DFT results

r²SCAN+rVV10 predicts that K3LiCe2S6 (potassium lithium cerium sulfide) in C2/m has an electron DOS effective mass of 26 m_0, a conduction band effective density of states Nc at room temperature of 3.3e+21 cm^-3, an energy offset of the second conduction band from the first of 0.00 eV, a hole effective mass mp* of 3.7 m_0, a hole density-of-states effective mass of 12 m_0 and a valence band effective density of states Nv at room temperature of 1e+21 cm^-3.